At the r2SCAN+rVV10 level, Cs₃I₇In₂ (space group I4/mmm, no. 139) shows a crystallographic density D_x of 4.49 g/cm3, a formation energy ΔE_cp relative to the most competing phases of 26 meV per atom, a cohesive energy (E_coh) of 2.66 eV/atom and a density of states at the Fermi level of 0.16 per eV per atom.
According to r²SCAN, Mo₅Nb₃ (space group Im3̄m, no. 229) has a mean atomic volume of 16.4 Å³/atom.
At the r2SCAN+U level, olivine-type CaGeMgO₄ shows a surface oxygen vacancy formation energy of 3.91 eV.
According to r²SCAN, COZr₄ (space group Pnc2, no. 30) has a mean atomic volume of 16.4 Å³/atom.
At the HSE06 level, Al₂SiTe (space group Pna2₁, no. 33) shows a computed minimum direct energy gap of 1.62 eV and a computed energy gap including spin-orbit interaction of 1.52 eV.
According to the study of a defect (r2SCAN+rVV10, against HSE06's band edges), an interstitial phosphorus atom in cinnabar (mercury sulfide) (space group P3₂21, no. 154) has an energy of formation of the defect with the Fermi energy at the gap centre, in the growth limit that favours it of 1.74 eV and an energy to form the interstitial from its elemental reservoir at a mid-gap Fermi level of 1.74 eV.
At the r²SCAN level, the (103) surface of CeCu2Ge2 (space group I4/mmm) shows a surface energy σ of 1.07 J m-2.
According to r²SCAN, In₂O₇Ti₂ (space group Fd3̄m, no. 227) has a mean atomic volume of 11.2 Å³/atom.
At the r²SCAN level, SiTi₂ (space group P6₃/mmc, no. 194) (remark: the magnetic order is undecided) shows a magnetization M of 0.00 Bohr magnetons per atom.
According to r2SCAN+rVV10, Cs₂H₁₂N₆Sn (space group P3̄, no. 147) has a bulk modulus of 18 GPa.
At the r2SCAN+rVV10 level, N₆ScTi₅ (space group C2/m, no. 12) shows a bulk modulus of 286 GPa.
According to r²SCAN, the (110) surface of UNi8 (space group I4/mmm) (no spin) has a surface energy σ of 2.23 J m-2.